crystal; space group; method; remark; enthalpy of formation [eV per atom]
Ta2CuPdAl2; C2/m, no. 12; SevenNet-0 (machine-learned potential); -; -0.39
Li2LaGaO4; I-42m; GAM; -; -2.17
MgAg4P2; P42/mnm; r2SCAN+D3(BJ); -; -0.04
Sr2AgAl; P4/mmm, no. 123; PBEsol; -; -0.15
AgCu4In; F-43m, no. 216; HSE06; doubtful: it includes the strain energy of another functional's geometry; -0.01
SrCu2O2; I41/amd, no. 141; r2SCAN; -; -1.53
Li2MgGa; Fm-3m; vdW-DF-cx; -; -0.21
Sn2Ge3SiN8; R3m, no. 160; PBEsol; doubtful: two programs disagree under PBEsol; -0.09